| Crystal | Symmetry | Case | Theory | Result |
|---|---|---|---|---|
| fluorite-type CoSi2 | Fm-3m | - | r2SCAN+rVV10 | density of states within about 0.4 eV of the Fermi level 0.328 states/eV per atom |
| LaAlO3 | I4/mcm | (100) surface, 5.4 Å film | DFT-PBE | ionization potential 5.64 eV |